NaFe2V3O8 [P43212]
functional: r2SCAN+U
magnetic moment: 0.29 μB/atom